Calculated properties

Crystal; Space group; Functional; Remark; ΔEf [eV atom⁻¹]
VNi₅; Cmmm, orthorhombic; DFT-HSE06; -; 0.0
Hf₂SnPtTe₈; P3m1, trigonal; DFT-r2SCAN; doubtful: it includes the strain energy of another functional's geometry; -0.6
AgRu2; I4/mcm; DFT-HSE06; doubtful: it includes the strain energy of another functional's geometry; 1.0
CoCu₂Sn₂; P-6m2, hexagonal; DFT-PBEsol; -; -0.1